DFT results

We ran LDA + Landauer transport on Co substituting for Ni at the Σ5 (310)[001] symmetric tilt grain boundary in CsCl-type NiAl (1.29 solute atoms per nm²) (remark: the same calculation in r2SCAN missed its lab check on pure metals' clean boundaries; the solute hardly binds there; the solute's site lies off the boundary plane; what a magnetic solute adds depends strongly on the functional; the functionals differ on the solute's moment; may not be converged; its magnetic state is unsure) and found that its specific resistance of the spin-up channel is 1.21 fΩ m² and its specific resistance for spin-down electrons is 1.21 fΩ m².
We ran PBEsol + Landauer transport on Ni in the Σ = 5 (310) symmetric tilt boundary of fcc Rh, tilt axis [001] (Rh-site substitution, solute areal density 1.09 nm⁻²) (remark: the same calculation in r2SCAN missed its lab check on pure metals' clean boundaries; what a magnetic solute adds depends strongly on the functional; the functionals differ on the solute's moment; may not be converged; its magnetic state is unsure) and found that its specific resistance of the spin-up channel is 1.07 fΩ m² and its specific resistance for spin-down electrons is 1.07 fΩ m².
When the Σ13 (320)[001] symmetric tilt grain boundary in CsCl-type RuAl is calculated with LDA + Landauer transport (remark: the same calculation in r2SCAN missed its lab check on pure metals' clean boundaries; may depend on the cell's size; its magnetic state is unsure), the specific resistance of the spin-up channel is 2.04 fΩ m² and the specific resistance for spin-down electrons is 2.04 fΩ m².
When Co in the Σ = 5 (310) symmetric tilt boundary of fcc Cu, tilt axis [001] (Cu-site substitution, solute areal density 1.24 nm⁻²) is calculated with PBEsol + Landauer transport (remark: the same calculation in r2SCAN missed its lab check on pure metals' clean boundaries; the functionals differ widely on the added resistance; what a magnetic solute adds depends strongly on the functional; may not be converged), the specific resistance of the spin-up channel is 0.312 fΩ m² and the specific resistance for spin-down electrons is 0.659 fΩ m².
We ran LDA + Landauer transport on Mn substituting for Ti at the (011) twin boundary in C54 TiSi2 (3.53 solute atoms per nm², with a the shortest axis and c the longest) (remark: the same calculation in r2SCAN missed its lab check on pure metals' clean boundaries; the solute hardly binds there; the solute's site lies off the boundary plane; what a magnetic solute adds depends strongly on the functional; the functionals differ on the solute's moment; may not be converged; its magnetic state is unsure) and found that its specific resistance of the spin-up channel is 4.32 fΩ m² and its specific resistance for spin-down electrons is 4.32 fΩ m².
We ran LDA + Landauer transport on the Σ3 (112) twin boundary in B20 CoSi (remark: the same calculation in r2SCAN missed its lab check on pure metals' clean boundaries; sensitive to the cell, as the crystal has few channels; its magnetic state is unsure) and found that its specific resistance of the spin-up channel is 39.9 fΩ m² and its specific resistance for spin-down electrons is 39.9 fΩ m².
We ran LDA + Landauer transport on the bcc Mo(110) / about 7 Å of melt-quenched MoO2 / hcp Ru(0001) junction (the lowest in energy of 3 small samples, listed from the bottom up, matched at 14:15 surface cells, strained by up to 1.4%, each crystal's close-packed rows turned from the last one's by 11°) (remark: the same calculation in r2SCAN missed its lab check on sharp joins of pure metals; a learned potential made the glass; the film has reacted with the leads; its magnetic state is unsure) and found that its specific resistance of the spin-up channel is 9.31 fΩ m² and its specific resistance for spin-down electrons is 9.31 fΩ m².
When Co at the (11-24)[1-100] symmetric tilt grain boundary in hcp Ru (Ru-site substitution, solute areal density 3.1 nm⁻²) is calculated with r²SCAN + Landauer transport (remark: this method missed its lab check on pure metals' clean boundaries; the functionals differ widely on the added resistance; what a magnetic solute adds depends strongly on the functional; the functionals differ on the solute's moment; may not be converged), the specific resistance of the spin-up channel is 1.62 fΩ m² and the specific resistance for spin-down electrons is 1.57 fΩ m².